Computed values

* gaseous MoCpCl(CO), name: carbonylchloro(cyclopentadienyl)molybdenum: ωB97M-V//ωB97X-D3(BJ) change in the anion's energy on relaxing from the neutral's geometry -0.25 eV
* amorphous multicomponent oxide with In, Ga and Zn cations in a mole ratio of 1:3:6, O atom (bonded to 4 Zn; 3.78 Å from the defect) at interstitial H (charge -1; as H on metal; nearest metals Ga at 1.6 Å, Zn at 1.9 Å, Ga at 2.5 Å, Zn at 3.2 Å and Zn at 3.5 Å): r²SCAN (remark: such values missed their lab check; a learned potential made the glass; usually not the lowest form at this charge) quadrupole coupling C_Q of ¹⁷O 0.69 MHz, field-gradient asymmetry η 0.71
* gas-phase dissociative ionization e⁻ + TiCpF3 → TiF3 + Cp⁺ + 2 e⁻: B2GP-PLYP-D3(BJ)//ωB97X-D3(BJ) (remark: not checked against measurements) thermochemical threshold energy at 0 K 11.46 eV
* SiO$_2$ (amorphous, 4.1 surface OH per nm²), N atom (in C2H7NSi; bonded to 2 C and Si) of the adsorbed product of the step O-H* + O-SiH(NMe2)2* → (O)2SiH(NMe2)* + HNMe2 (earlier: SiH(NMe2)3 binds at O-H and loses NMe2 as HNMe2), adsorbate coverage of 0.69 per nm²: r2SCAN on r2SCAN+rVV10 geometries (remark: one small patch, and a learned potential made the glass; the surface is metastable, as it has a lower form; the product may have lower forms) Bader charge of N (ground state) -1.59 e, Bader charge of N (with the core hole, counting its charge) -1.34 e, adsorbate's gain of Bader electrons with the core hole (which overstates the charge transfer) 0.12
* molybdenum deposition on the (110) face of Mo by thermal ALD cycles of (η⁵-C5H5)Mo(CO)2(NO)/O$_2$/H$_2$, doses: 10 Pa for 2 s then 100 Pa for 10 s then 100 Pa for 10 s, with 5 s purges: a mean-field microkinetic model on rev-vdW-DF2 (worse than guessing on published processes) (remark: this model missed its lab check; the model has no sink for the precursor's carbon, so any that stays limits growth; saturation is unsure, as dense layers rebuild the surface; by-products leave only because the model's crowding weakens their binding; self-limited growth, with solid MoO2 favoured) net Mo growth per cycle (300 °C) 0.71 atoms/nm²
* surface reaction SiH$_2$OC(CH$_3$)(CHC(CH$_3$)(O))(ads) → SiHOC(CH$_3$)(CHC(CH$_3$)(O))(ads) + H(ads) on PtSi(011) with Si termination (b < a < c setting): optB88-vdW//rev-vdW-DF2 (remark: not checked against measurements) reaction energy (each species adsorbed separately) -0.48 eV
* Co(CO)3(NO) adsorbed on Al/Co-terminated CoAl(110): rev-vdW-DF2 (remark: this method missed its lab check; some starts fell apart, so it may be short-lived) adsorption energy (negative if bound) -2.85 eV, formation energy (against Co(s), CH4(g), H2O(g), NH3(g) and H2(g)) 5.76 eV
* clean Ru(0001) surface, HfI4 adsorbed on a full inhibitor layer of 3-hexyne (bound by hexyne → C6H9* + ½ H2; 3.2 per nm²), less one molecule per cell,, A = 1.57 nm² per cell: transition-state theory on r2SCAN+rVV10 (remark: not checked against measurements; it binds more strongly between the inhibitors; with estimated vibrations) log10 of the rate constant of molecular desorption in s⁻¹ (150 °C) 12.5